{"compound": "amorphous InGaZnO4 (cooled at 3 K/ps)", "system": "Zn atom (bonded to 4 O; 2.72 Å from the defect) at an O vacancy holding one H (charge -1; as H on metal; the missing O was bonded to 1 In, 1 Ga and 2 Zn; nearest metals Ga at 1.2 Å, Ga at 1.7 Å, Ga at 2.8 Å, Zn at 3.0 Å and In at 3.3 Å)", "method": "HSE06 on r²SCAN geometries", "remark": "such values missed their lab check; a learned potential made the glass; it may ionize in a larger cell; metals trap two of the electrons, and in HSE06 such forms are almost never as stable as charge +1; the sign means little, as η is near 1", "C_Q (e²qQ/h) of ⁶⁷Zn [MHz]": 20.1}